Calculated properties

According to r2SCAN+rVV10, Pb4CdTe5 (I4/m) has a magnetic moment per atom of 0.0 μ_B/atom.

According to r2SCAN+rVV10, HgZnSiTe4 (I-4) has a magnetic moment per atom of 0.0 μ_B/atom.

At the r2SCAN meta-GGA level, MgHgZn (P63/mmc) shows a magnetic moment per atom of 0.0 μ_B/atom.

At the r2SCAN meta-GGA level, NaCdF3 (Pnma) shows a magnetic moment per atom of 0.0 μ_B/atom.

According to r2SCAN meta-GGA, CsBeF3 (Pm-3m) has a magnetic moment per atom of 0.0 μ_B/atom.

At the r2SCAN meta-GGA level, AgAlTe2 (P-4m2) shows a magnetic moment per atom of 0.0 μ_B/atom.

According to r2SCAN+rVV10, SrCuSeF (P4/nmm) has a magnetic moment per atom of 0.0 μ_B/atom.

At the r2SCAN+rVV10 level, Ca2InSbTe4 (Cmmm) shows a magnetic moment per atom of 0.0 μ_B/atom.